Ca3Pd4Bi8 (Pbam), interstitial Mg
functional: r²SCAN+rVV10
binding energy of one added Mg atom: -0.57 eV
voltage for one added Mg atom: -0.28 V
volume that one added Mg atom takes up: 30.3 Å³
change of the cell's net moment with one Mg atom added: 0.00 μB

AlC<sub>2</sub>Zr<sub>4</sub> (Cmcm), interstitial Mg (Mg<sub>i</sub>)
functional: r²SCAN
binding energy of one added Mg atom: -3.58 eV
voltage for one added Mg atom: -1.79 V
volume that one added Mg atom takes up: 17.6 Å³
change of the cell's net moment with one Mg atom added: 0.00 μB

palladium metaarsenate (PdAs<sub>2</sub>O<sub>6</sub>) (P-31m), interstitial Mg (Mg<sub>i</sub>)
functional: r²SCAN
binding energy of one added Mg atom: 1.98 eV
voltage for one added Mg atom: 0.99 V
volume that one added Mg atom takes up: 23.6 Å³
change of the cell's net moment with one Mg atom added: 2 μB

Ni6SiB2 (Immm), interstitial Mg
functional: r²SCAN
remark: with the framework broken
binding energy of one added Mg atom: -3.21 eV

Ba<sub>2</sub>Fe<sub>6</sub>O<sub>11</sub> (Pnnm), interstitial Mg (Mg<sub>i</sub>)
functional: r²SCAN+U
remark: with one Fe atom pushed out of its site, with the framework broken
binding energy of one added Mg atom: 1.65 eV

β-silicon nitride, interstitial Mg (Mg<sub>i</sub>)
functional: r²SCAN
binding energy of one added Mg atom: -5.23 eV
voltage for one added Mg atom: -2.62 V
volume that one added Mg atom takes up: 4.9 Å³
change of the cell's net moment with one Mg atom added: 0.00 μB

Ga<sub>2</sub>SiTe (I-42d), interstitial Mg (Mg<sub>i</sub>)
functional: r²SCAN+rVV10
remark: with the framework broken
binding energy of one added Mg atom: -1.46 eV

Cd5TeSe4 (P3m1), interstitial Mg
functional: r²SCAN+rVV10
remark: with one Cd atom pushed out of its site, may include the filling of a band, with the framework broken
binding energy of one added Mg atom: -0.29 eV

In2Al4O9 (P-3c1), interstitial Mg
functional: r²SCAN
remark: with one Al atom pushed out of its site, with the framework broken
binding energy of one added Mg atom: -2.56 eV

B<sub>2</sub>V<sub>3</sub> (P4/mbm), interstitial Mg (Mg<sub>i</sub>)
functional: r²SCAN
remark: with one B atom pushed out of its site, with the framework broken
binding energy of one added Mg atom: -8.58 eV